First-principles data

formula & symmetry & functional & result \\
\hline
NiP₄ & C2/m & r2SCAN & volume 16 Å³ per atom \\
Ca2Ru3B5 & C2 & r2SCAN & 44 component of the elastic stiffness tensor in Voigt notation 119 GPa; 55 component of the elastic stiffness tensor in Voigt notation 25.2 GPa; 66 component of the elastic stiffness tensor in Voigt notation 36.4 GPa; 15 component of the elastic stiffness tensor in Voigt notation -13.5 GPa; 25 component of the elastic stiffness tensor in Voigt notation -11.4 GPa; 35 component of the elastic stiffness tensor in Voigt notation -19.2 GPa \\